a free-standing (111) film of 6 cation layers cut from polar orthorhombic (Pca21) HfO2, polar axis c, with 1 × (OH⁻ added on the positive face and H⁺ added on the negative face), doped with 2 N for O and 1 O vacancy per 45 Å² cell, dopants in the outermost cation layer at the polarization's negative face; r²SCAN on r²SCAN+rVV10 geometries (remark: the same calculation in r2SCAN+rVV10 missed its lab check; includes a lasting rearrangement of the host; the doped film is only metastable with the dopants in the middle); dopant segregation energy ΔE_seg from the middle of the film (negative when favoured) -0.844 eV per N